GGA-PBEsol gives wurtzite Si$_{0.5}$Ge$_{0.5}$ in P6$_{3}$mc, #186 a volume of 21.2 Å³ per atom.
PET-OMat-S (machine-learned potential) predicts that Ti4NiCu3Al4 in Pm (+1.5% biaxial strain in the (001) plane) has a volume of 14.9 Å³ per atom.
WC predicts that NbMo in Cmmm, #65 has a DOS within ~0.2 eV of E$_{F}$ of 0.635 states/eV per atom and a mean Fermi velocity ⟨v$_{F}$⟩ of 7.556 10⁵ m/s.
GW (G0W0@PBE) predicts that ordered Al$_{0.2}$Ga$_{0.8}$As in I$\bar{4}$, #82 has a computed minimum vertical band gap of 1.559 eV. Measurements on Al0.2Ga0.8As (alloy, F-43m) find a band gap of 1.7 eV (film, host layers of quantum well solar cell).